DFT results

In the lab, Co (fcc, Fm-3m) shows a work function of 5 eV. The (110) surface of Co (Fm-3m) (5.0 Å film) was studied in GGA-PBE, where its WF equals 4.42 eV.

hexagonal Sc2TaNbN4 (P-6m2) was studied in GGA-PBE, where its lattice parameter a equals 3.078 angstrom, its unit cell dimension c equals 10.62 angstrom, its crystal density equals 7.998 g/cm3, its mean nearest-neighbour distance equals 2.217 angstrom and its min. internuclear distance equals 2.214 angstrom.

Experiment gives GaS (P63/mmc) an ionisation energy of 6.5 eV. Within r2SCAN+D3(BJ), a sheet of β-GaS (P63/mmc) (2 layers) is found to have an ionization energy of 6.26 eV.

Within GGA-PBE, the (11-20) surface of CuPt-ordered In2PAs (R3m) (6.4 Å film) is found to have a mean nearest-neighbour distance of 2.586 angstrom, a slab thickness between the outermost nuclei of 4.894 angstrom and a min. internuclear distance of 2.539 angstrom.

Within PW91, the (110) fluorite-type CoSi2 surface (Fm-3m) (15.0 Å film) is found to have a calculated electronic band gap of 0.00 eV.

A Te substitutional on Br in hexagonal RuBr3 (P63/mcm) (1 in 18) was studied in optB88-vdW, where its density of states within about 0.4 eV of the Fermi energy equals 0.617 states/eV per atom.

Within GGA-PBEsol, cubic ordered Al0.25In0.75As (P-43m) is found to have a lattice parameter a of 5.982 angstrom.

In the lab, bulk ZrS (NaCl type, Fm-3m) shows a band gap of 0 eV (a metal, no gap). Within DFT-LDA, the (10-10) surface of ZrS (P63/mmc) (5.8 Å film) is found to have a calculated electronic band gap of 0.00 eV.